Simulation summary

r2SCAN with HSE06 band edges gives C on Ga's site in zinc-blende GaAs (F-43m) a (+1/0) defect level above the top of the valence band of 0.86 eV, a (+1/0) defect level below the bottom of the conduction band of 0.49 eV, a (0/-1) defect level above the top of the valence band of 1.20 eV and a (0/-1) defect level below the bottom of the conduction band of 0.16 eV. In experiments on GaAs (F-43m), the defect level below the conduction band is 0.005913 eV (for C, donor, Ga site, low temperature), the defect level below the conduction band is 0.006 eV (for C, simple donor), the defect level above the valence band is 0.027 eV (for C, acceptor) and the defect level above the valence band is 0.026 eV (for C, shallow acceptor).
HSE06 gives the V_{Cd} defect in CdGeO5Pt (C2/c) (remark: further charges may be stable) a (-1/-2) defect level above the top of the valence band of 1.08 eV and a (-1/-2) defect level below the bottom of the conduction band of 1.29 eV.
r2SCAN with HSE06 band edges predicts that the F_{S} defect in CuGaMg2S4 (I-42m) has a (+1/0) defect level above the top of the valence band of 1.83 eV, a (+1/0) defect level below the bottom of the conduction band of 1.13 eV, a (0/-1) defect level above the top of the valence band of 2.01 eV and a (0/-1) defect level below the bottom of the conduction band of 0.94 eV.
r2SCAN+rVV10 with HSE06 band edges gives interstitial Te in MgCd4Te5 (R3m) a (+2/+1) defect level above the top of the valence band of 0.10 eV, a (+2/+1) defect level below the bottom of the conduction band of 1.68 eV, a (+1/0) defect level above the top of the valence band of 0.13 eV and a (+1/0) defect level below the bottom of the conduction band of 1.66 eV.
DD-RSH-CAM gives the Zn_{As} defect in As2CaZn2 (P-3m1) a (+1/0) defect level above the top of the valence band of 0.51 eV, a (+1/0) defect level below the bottom of the conduction band of 0.85 eV, a (0/-1) defect level above the top of the valence band of 0.77 eV, a (0/-1) defect level below the bottom of the conduction band of 0.58 eV, a (-1/-2) defect level above the top of the valence band of 1.09 eV and a (-1/-2) defect level below the bottom of the conduction band of 0.27 eV.
HSE06 predicts that the V_{Cu} defect in CuNdS2 (P2_1/c) (remark: 4f levels left out) has a (0/-1) defect level above the top of the valence band of 0.03 eV and a (0/-1) defect level below the bottom of the conduction band of 2.04 eV.
HSE06 gives Te vacancy in Nb3Sb2Te5 (I-43m) (site 8c at 0.34 0.34 0.34) a (+2/+1) defect level above the top of the valence band of 0.17 eV, a (+2/+1) defect level below the bottom of the conduction band of 1.08 eV, a (+1/0) defect level above the top of the valence band of 0.57 eV, a (+1/0) defect level below the bottom of the conduction band of 0.68 eV, a (0/-1) defect level above the top of the valence band of 0.89 eV and a (0/-1) defect level below the bottom of the conduction band of 0.36 eV.
r2SCAN with HSE06 band edges predicts that the Ti_{i} defect in CN4Si2 (Aea2) has a (+3/+2) defect level above the top of the valence band of 0.61 eV, a (+3/+2) defect level below the bottom of the conduction band of 5.16 eV, a (+2/+1) defect level above the top of the valence band of 2.03 eV, a (+2/+1) defect level below the bottom of the conduction band of 3.74 eV, a (+1/0) defect level above the top of the valence band of 2.68 eV and a (+1/0) defect level below the bottom of the conduction band of 3.09 eV.
r2SCAN+rVV10 with HSE06 band edges gives the V_{Rb} defect in KRbS (Pnma) (remark: further charges may be stable) a (0/-1) defect level above the top of the valence band of 0.93 eV and a (0/-1) defect level below the bottom of the conduction band of 2.48 eV.
HSE06 gives the In_{Sn} defect in Ba2Sn (Pnma) a (0/-1) defect level above the top of the valence band of 0.24 eV and a (0/-1) defect level below the bottom of the conduction band of 0.12 eV.
HSE06 gives the O_{P} defect in Ba2GeP2 (P2_1/c) (4e site (0.24, 0.6, 0.66)) a (+1/-1) defect level above the top of the valence band of 0.58 eV and a (+1/-1) defect level below the bottom of the conduction band of 0.36 eV.
HSE06 gives the F_{O} defect in C18H32CdN6O8 (C2) (Wyckoff site 4c, atomic coordinates 0.07, 0.29, 0.31) a (+1/0) defect level above the top of the valence band of 3.51 eV, a (+1/0) defect level below the bottom of the conduction band of 2.77 eV, a (0/-1) defect level above the top of the valence band of 5.00 eV and a (0/-1) defect level below the bottom of the conduction band of 1.28 eV.
r2SCAN with HSE06 band edges gives the Dy_{Sr} defect in CuS3ScSr (Cmcm) (remark: 4f levels left out) a (+1/0) defect level above the top of the valence band of 1.85 eV and a (+1/0) defect level below the bottom of the conduction band of 0.03 eV.
HSE06 predicts that the Sb_{Al} defect in Al2GaSb3 (Cc) (Wyck. 4a, frac. coords. 0.0 0.42 1.0) has a (-1/-2) defect level above the top of the valence band of 1.58 eV and a (-1/-2) defect level below the bottom of the conduction band of 0.00 eV.
r2SCAN with HSE06 band edges predicts that the V_{Cu} defect in CuSe2Y (P2/m) has a (0/-1) defect level above the top of the valence band of 0.03 eV and a (0/-1) defect level below the bottom of the conduction band of 1.58 eV.
HSE06 gives the Al_{Mg} defect in Cu2MgS2Se2Si (Fmm2) (remark: further charges may be stable) a (+1/0) defect level above the top of the valence band of 2.02 eV, a (+1/0) defect level below the bottom of the conduction band of 0.39 eV, a (0/-1) defect level above the top of the valence band of 2.21 eV and a (0/-1) defect level below the bottom of the conduction band of 0.20 eV.